First-principles data

Calculations on the TmCoC2 (100) surface (Amm2) with r²SCAN yield a non-dissociative NH3 adsorption energy with the r2SCAN functional of -1.13 eV. With r²SCAN, we obtain for the TaP (001) surface (I4_1md) a non-dissociative NH3 adsorption energy with the r2SCAN functional of -1.49 eV. With r²SCAN, we obtain for the HoGa (010) surface (Cmcm) a non-dissociative NH3 adsorption energy with the r2SCAN functional of -0.97 eV. With r²SCAN, we obtain for the CrB-type NbB (111) surface a non-dissociative NH3 adsorption energy with the r2SCAN functional of -1.23 eV.